| crystal | symmetry | theory | remark | ΔE_mix vs. P3m1 InAl3N4 and P3m1 ScAl3N4 [meV per atom] |
|---|---|---|---|---|
| ordered Sc0.125In0.125Al0.75N | Cm | WC | doubtful: it includes the strain energy of another functional's geometry | -6.611 |